First-principles data

C₂Mo₃N₄Ti₃ in P3̄m1 was studied in LDA, where its density of states N(E) averaged over approximately EF ± 0.4 eV equals 0.462 states/eV per atom.

Within GGA-PBEsol, Hf₅N₆Zr in P2/m (+0.5% uniaxial strain along [010]) is found to have a density of states N(E) averaged over approximately EF ± 0.4 eV of 0.297 states/eV per atom, a ΔE vs. the undeformed cell of 0.321 meV per atom and a σ (uniaxial, tension positive) of 1.828 GPa.

NbO₈TaV₂ in Imm2 (spins ferromagnetic) was studied in RPBE, where its density of states N(E) averaged over approximately EF ± 0.4 eV equals 0.358 states/eV per atom, its spin polarization near the Fermi level equals 92.23 % and its maximum site-projected spin moment equals 1.373 μ_B.

La₂PbS₆Sn in P2₁/c (-3.6% uniaxial strain along [100], other dimensions held) was studied in GGA-PBEsol, where its density of states N(E) averaged over approximately EF ± 0.4 eV equals 0.225 states/eV per atom, its ΔE vs. the undeformed cell equals 8.448 meV per atom and its σ (uniaxial, tension positive) equals -3.046 GPa.

Ba₃O₉TaTi₂ in Cmmm (-1% uniaxial strain along [001]) was studied in GGA-PBEsol (remark: doubtful), where its density of states N(E) averaged over approximately EF ± 0.4 eV equals 0.189 states/eV per atom.

Within SCAN, Sn3Si4C5Ge2 in Cm is found to have a density of states N(E) averaged over approximately EF ± 0.4 eV of 0.171 states/eV per atom.

Within PBEsol+D3(BJ), AlGaN₃P₃Sb₄ in P3m1 is found to have a density of states N(E) averaged over approximately EF ± 0.4 eV of 0.236 states/eV per atom.

CoPtRuSi₆ in P3m1 was studied in revPBE, where its density of states N(E) averaged over approximately EF ± 0.4 eV equals 0.346 states/eV per atom.

Within r²SCAN, TaNbSe5 in Cmcm (at 2 GPa) is found to have a density of states N(E) averaged over approximately EF ± 0.4 eV of 0.452 states/eV per atom.

Within GGA-PBEsol, HfMoTi2O8 in Cmmm is found to have a density of states N(E) averaged over approximately EF ± 0.4 eV of 0.329 states/eV per atom, a spin polarization near the Fermi level of 54.33 % and a maximum site-projected spin moment of 0.814 μ_B.

Hf₃N₆NbTi₂ in Amm2 (+1.5% uniaxial strain along [100]) was studied in r²SCAN, where its density of states N(E) averaged over approximately EF ± 0.4 eV equals 0.368 states/eV per atom.

Within WC, CoPW in Pnma is found to have a density of states N(E) averaged over approximately EF ± 0.4 eV of 0.626 states/eV per atom.

Within LDA, I₂MoP₂W in Pmc2₁ (-1% uniaxial strain along [001]) is found to have a density of states N(E) averaged over approximately EF ± 0.4 eV of 0.586 states/eV per atom.

orthorhombic molybdenum digermanide (+2.4% uniaxial strain along [100]) was studied in GGA-PBEsol, where its density of states N(E) averaged over approximately EF ± 0.4 eV equals 0.164 states/eV per atom, its ΔE vs. the undeformed cell equals 6.813 meV per atom and its σ (uniaxial, tension positive) equals 5.803 GPa.

Cu₇In₄Pd in P3̄m1 (-0.5% uniaxial strain along [11-20]) was studied in WC, where its density of states N(E) averaged over approximately EF ± 0.4 eV equals 0.228 states/eV per atom.

Within GGA-PBE, MoTe₄W in Pm (+1% biaxial strain in the (001) plane) is found to have a density of states N(E) averaged over approximately EF ± 0.4 eV of 0.335 states/eV per atom.